LAK on r2SCAN geometries predicts that an O atom (bonded to 2 Ga and 1 Zn; 3.05 Å from the defect) at an O vacancy (charge +2; the missing O was bonded to 1 In and 2 Ga; nearest metals Ga at 2.3 Å, In at 2.3 Å, Ga at 2.8 Å, Ga at 3.2 Å and Ga at 3.2 Å) in amorphous In-Ga-Zn oxide (In:Ga:Zn = 1:3:2) (remark: such values missed their lab check; a learned potential made the glass; the sign means little, as η is near 1) has an oxygen-17 quadrupolar coupling C_Q of -4.14 MHz.
LAK on r2SCAN geometries gives an O atom (bonded to 4 In; 2.77 Å from the defect) at an O vacancy (charge +2; the missing O was bonded to 3 In; nearest metals In at 1.7 Å, In at 2.3 Å, In at 2.4 Å, In at 3.1 Å and In at 3.3 Å) in amorphous mixed oxide of indium, gallium and zinc in the atomic proportions 10:1:1 (remark: such values missed their lab check; a learned potential made the glass; includes a lasting rearrangement of the glass) an oxygen-17 quadrupolar coupling C_Q of -2.33 MHz.
r2SCAN with semicore states predicts that an O atom (bonded to 3 Ga at 1.79 to 1.91 Å) in a-GaZnO (Ga:Zn = 5:1) (melt-quench model no. 2, without defects) (remark: such values missed their lab check; a learned potential made the glass) has an oxygen-17 quadrupolar coupling C_Q of 5.17 MHz.
HSE06 on r2SCAN geometries predicts that an O atom (bonded to 1 In and 2 Ga; 3.35 Å from the defect) at an O vacancy holding one H (charge +1; as H on metal; the missing O was bonded to 1 In, 1 Ga and 2 Zn; nearest metals Ga at 1.9 Å, In at 2.3 Å, Zn at 2.6 Å, Zn at 3.1 Å and In at 3.6 Å) in amorphous InGaZnO4 (remark: such values missed their lab check; a learned potential made the glass; includes a lasting rearrangement of the glass) has an oxygen-17 quadrupolar coupling C_Q of 4.36 MHz.
r2SCAN with semicore states gives an O atom (bonded to 1 In, 1 Ga and 1 Zn at 1.82 to 2.19 Å) in amorphous mixed oxide of indium, gallium and zinc in the atomic proportions 2:1:2 (melt-quench model no. 1, without defects) (remark: such values missed their lab check; a learned potential made the glass) an oxygen-17 quadrupolar coupling C_Q of -3.55 MHz.
LAK on r2SCAN geometries gives an O atom (bonded to 3 Zn; to 4 Zn without the defect; 2.98 Å from the defect) at an O vacancy (charge +2; the missing O was bonded to 1 Ga and 2 Zn; nearest metals Zn at 2.0 Å, Ga at 2.0 Å, Zn at 2.5 Å, Zn at 3.2 Å and Ga at 3.2 Å) in a-GaZnO (Ga:Zn = 1:5) (remark: such values missed their lab check; a learned potential made the glass) an oxygen-17 quadrupolar coupling C_Q of 4.06 MHz.
DFT-r2SCAN predicts that an O atom (bonded to 1 In, 1 Ga and 1 Zn at 1.87 to 2.10 Å) in amorphous mixed oxide of indium, gallium and zinc in the atomic proportions 2:1:1 (melt-quench model no. 2, without defects) (remark: such values missed their lab check; a learned potential made the glass) has an oxygen-17 quadrupolar coupling C_Q of 4.68 MHz and an asymmetry ηQ of the quadrupole coupling tensor of 0.68.
DFT-r2SCAN predicts that an O atom (bonded to 1 In and 3 Zn; 3.04 Å from the defect) at an O vacancy holding one H (charge +1; as H on metal; the missing O was bonded to 1 In, 1 Ga and 2 Zn; nearest metals Ga at 1.8 Å, Zn at 2.0 Å, In at 2.1 Å, Zn at 2.7 Å and Zn at 3.0 Å) in amorphous mixed oxide of indium, gallium and zinc in the atomic proportions 5:1:6 (remark: such values missed their lab check; a learned potential made the glass) has an oxygen-17 quadrupolar coupling C_Q of 1.51 MHz and an asymmetry ηQ of the quadrupole coupling tensor of 0.28.
DFT-r2SCAN gives an O atom (bonded to 2 In and 1 Ga; 2.57 Å from the defect) at an O vacancy holding one H (charge +1; as H on metal; the missing O was bonded to 3 In and 1 Zn; nearest metals In at 2.0 Å, In at 2.2 Å, Zn at 2.3 Å, In at 2.4 Å and Zn at 3.2 Å) in amorphous mixed oxide of indium, gallium and zinc in the atomic proportions 4:1:1 (remark: such values missed their lab check; a learned potential made the glass) an oxygen-17 quadrupolar coupling C_Q of 5.05 MHz and an asymmetry ηQ of the quadrupole coupling tensor of 0.78.
LAK on r2SCAN geometries gives an O atom (bonded to 2 In, 1 Ga and 1 Zn at 1.84 to 2.43 Å) in amorphous mixed oxide of indium, gallium and zinc in the atomic proportions 4:2:3 (melt-quench model no. 6, without defects) (remark: such values missed their lab check; a learned potential made the glass) an oxygen-17 quadrupolar coupling C_Q of 2.92 MHz.
HSE06 on r2SCAN geometries gives an O atom (bonded to 2 In and 1 Ga at 1.81 to 2.23 Å) in amorphous mixed oxide of indium, gallium and zinc in the atomic proportions 3:1:1 (melt-quench model no. 3, without defects) (remark: such values missed their lab check; a learned potential made the glass) an oxygen-17 quadrupolar coupling C_Q of 5.17 MHz.
LAK on r2SCAN geometries predicts that an O atom (bonded to 4 In at 2.07 to 2.28 Å) in amorphous In2O3 (defect-free, quenched sample 4) (remark: such values missed their lab check; a learned potential made the glass) has an oxygen-17 quadrupolar coupling C_Q of 3.19 MHz.
r2SCAN with semicore states predicts that an O atom (bonded to 2 In and 1 Zn at 1.89 to 2.12 Å) in amorphous In-Ga-Zn oxide (In:Ga:Zn = 3:1:2) (defect-free, quenched sample 2) (remark: such values missed their lab check; a learned potential made the glass) has an oxygen-17 quadrupolar coupling C_Q of 4.00 MHz.
LAK on r2SCAN geometries predicts that an O atom (bonded to 1 In and 2 Ga; 2.79 Å from the defect) at an O vacancy holding one H (charge +1; as H on metal; the missing O was bonded to 1 Ga and 2 Zn; nearest metals Ga at 1.8 Å, Zn at 2.0 Å, Zn at 2.5 Å, Zn at 3.5 Å and Zn at 3.7 Å) in amorphous mixed oxide of indium, gallium and zinc in the atomic proportions 1:1:2 (remark: such values missed their lab check; a learned potential made the glass) has an oxygen-17 quadrupolar coupling C_Q of 5.60 MHz.
LAK on r2SCAN geometries predicts that an O atom (bonded to 1 In and 3 Zn; 3.51 Å from the defect) at interstitial H (charge -1; as a hydroxyl; nearest metals In at 2.3 Å, In at 2.7 Å, Zn at 2.8 Å, In at 2.8 Å and Zn at 3.0 Å) in a-InZnO (In:Zn = 1:1) (remark: such values missed their lab check; a learned potential made the glass; it may ionize in a larger cell; metals trap two of the electrons, and in HSE06 such forms are almost never as stable as charge +1; includes a lasting rearrangement of the glass) has an oxygen-17 quadrupolar coupling C_Q of 1.66 MHz.
LAK on r2SCAN geometries predicts that an O atom (bonded to 1 In, 1 Ga and 2 Zn; 3.79 Å from the defect) at interstitial H (charge -1; as H on metal; nearest metals Ga at 1.7 Å, Zn at 1.8 Å, Ga at 2.2 Å, Ga at 2.6 Å and In at 3.5 Å) in amorphous mixed oxide of indium, gallium and zinc in the atomic proportions 1:3:6 (remark: such values missed their lab check; a learned potential made the glass; usually not the lowest form at this charge) has an oxygen-17 quadrupolar coupling C_Q of 1.69 MHz.
LAK on r2SCAN geometries gives an O atom (bonded to 3 Ga at 1.88 to 1.93 Å) in amorphous-phase Ga₂O₃ (melt-quench model no. 3, without defects) (remark: such values missed their lab check; a learned potential made the glass) an oxygen-17 quadrupolar coupling C_Q of 5.07 MHz.
HSE06 on r2SCAN geometries predicts that an O atom (of a hydroxyl; neighbours Ga at 1.87 Å (which has 4 O), In at 2.17 Å (6 O); H at 1.016 Å; 1.02 Å from the defect) at interstitial H (charge +1; as a hydroxyl; nearest metals Ga at 2.3 Å, In at 2.5 Å, Ga at 2.7 Å, Ga at 2.8 Å and In at 3.1 Å) in a-InGaO (In:Ga = 1:2) (remark: such values missed their lab check; a learned potential made the glass) has an oxygen-17 quadrupolar coupling C_Q of 4.26 MHz and an asymmetry ηQ of the quadrupole coupling tensor of 0.66.
LAK on r2SCAN geometries gives an O atom (bonded to 1 In and 3 Zn; to 1 In and 2 Zn without the defect; 3.38 Å from the defect) at an O vacancy (charge 0; the missing O was bonded to 1 In and 3 Zn; nearest metals Zn at 1.8 Å, Zn at 1.8 Å, Zn at 1.8 Å, In at 2.2 Å and Zn at 3.1 Å) in a-InZnO (In:Zn = 1:3) (remark: such values missed their lab check; a learned potential made the glass; includes a lasting rearrangement of the glass) an oxygen-17 quadrupolar coupling C_Q of 1.71 MHz.
HSE06 on r2SCAN geometries gives an O atom (bonded to 1 In and 2 Ga at 1.90 to 2.06 Å) in amorphous mixed oxide of indium, gallium and zinc in the atomic proportions 2:2:1 (melt-quench model no. 3, without defects) (remark: such values missed their lab check; a learned potential made the glass) an oxygen-17 quadrupolar coupling C_Q of 5.85 MHz.
HSE06 on r2SCAN geometries gives an O atom (bonded to 1 In, 1 Ga and 1 Zn; 3.90 Å from the defect) at interstitial H (charge -1; as a hydroxyl; nearest metals Zn at 2.5 Å, Ga at 2.5 Å, Ga at 2.6 Å, Ga at 2.8 Å and Ga at 3.2 Å) in amorphous In-Ga-Zn oxide (In:Ga:Zn = 2:3:1) (remark: such values missed their lab check; a learned potential made the glass; metals trap two of the electrons, and in HSE06 such forms are almost never as stable as charge +1) an oxygen-17 quadrupolar coupling C_Q of -5.39 MHz.
HSE06 on r2SCAN geometries gives an O atom (bonded to 2 In and 2 Zn at 1.94 to 2.14 Å) in a-InZnO (In:Zn = 2:1) (melt-quench model no. 1, without defects) (remark: such values missed their lab check; a learned potential made the glass; the sign means little, as η is near 1) an oxygen-17 quadrupolar coupling C_Q of -2.52 MHz.
DFT-r2SCAN predicts that an O atom (bonded to 3 In and 1 Ga; 3.79 Å from the defect) at an O vacancy holding one H (charge +1; as H on metal; the missing O was bonded to 3 In; nearest metals In at 2.0 Å, In at 2.1 Å, In at 2.2 Å, In at 3.7 Å and In at 3.7 Å) in amorphous In-Ga oxide (In:Ga = 3:1) (remark: such values missed their lab check; a learned potential made the glass) has an oxygen-17 quadrupolar coupling C_Q of 2.42 MHz and an asymmetry ηQ of the quadrupole coupling tensor of 0.27.
DFT-r2SCAN gives an O atom (bonded to 1 In and 2 Ga; 2.55 Å from the defect) at interstitial H (charge -1; as H on metal; nearest metals Ga at 1.7 Å, In at 2.3 Å, Ga at 2.5 Å, In at 2.8 Å and In at 3.1 Å) in a-InGaO (In:Ga = 1:5) (remark: such values missed their lab check; a learned potential made the glass; usually not the lowest form at this charge) an oxygen-17 quadrupolar coupling C_Q of 3.70 MHz and an asymmetry ηQ of the quadrupole coupling tensor of 0.44.
HSE06 on r2SCAN geometries predicts that an O atom (bonded to 4 In at 2.18 to 2.47 Å) in amorphous mixed oxide of indium, gallium and zinc in the atomic proportions 5:1:3 (melt-quench model no. 1, without defects) (remark: such values missed their lab check; a learned potential made the glass) has an oxygen-17 quadrupolar coupling C_Q of 2.83 MHz.
HSE06 on r2SCAN geometries gives an O atom (bonded to 1 In, 1 Ga and 1 Zn; 3.34 Å from the defect) at an O vacancy (charge 0; the missing O was bonded to 3 In and 1 Ga; nearest metals In at 1.3 Å, Ga at 2.0 Å, In at 2.4 Å, In at 2.5 Å and Zn at 3.1 Å) in amorphous mixed oxide of indium, gallium and zinc in the atomic proportions 1:2:1 (remark: such values missed their lab check; a learned potential made the glass) an oxygen-17 quadrupolar coupling C_Q of 5.61 MHz.
LAK on r2SCAN geometries predicts that an O atom (bonded to 2 In and 2 Zn at 2.01 to 2.22 Å) in amorphous mixed oxide of indium, gallium and zinc in the atomic proportions 1:1:4 (melt-quench model no. 1, without defects) (remark: such values missed their lab check; a learned potential made the glass) has an oxygen-17 quadrupolar coupling C_Q of 1.95 MHz.
DFT-r2SCAN predicts that an O atom (bonded to 2 In and 1 Ga; 2.69 Å from the defect) at interstitial H (charge -1; as H on metal; nearest metals Ga at 1.8 Å, In at 1.8 Å, In at 2.9 Å, Ga at 3.0 Å and Ga at 3.3 Å) in a-InGaO (In:Ga = 2:1) (remark: such values missed their lab check; a learned potential made the glass; usually not the lowest form at this charge) has an oxygen-17 quadrupolar coupling C_Q of 4.79 MHz and an asymmetry ηQ of the quadrupole coupling tensor of 0.44.